Computed values

HSE06 gives neutral interstitial selenium in Pb8Se3Te5 (space group P2/m) (supercell of 32 atoms) a theoretical largest Eg near the Fermi energy of 0.827 eV and a theoretical E_LUMO − E_HOMO of 0.827 eV. LDA gives hafnium replacing scandium (14-fold site) in Sc2Pd (space group Fd-3m) (on 1 of 16 sublattice sites) (remark: doubtful: it includes the strain energy of another functional's geometry) a substitution energy E_sub of 0.39 eV. SCAN+rVV10 predicts that the (100) surface of SrCo2N2 (space group I4/mcm) (12.0 Å film) has a workfunction of 3.36 eV. r²SCAN gives the ReCr2O6(1 0 0) surface (space group P42/mnm) (slab thickness = 6.7 Å) a surface energy γ of 1.71 J/m².